First-principles data

[r2SCANh] Cu₃Ag₃P₂S₈ (P1): static dielectric constant = 8.7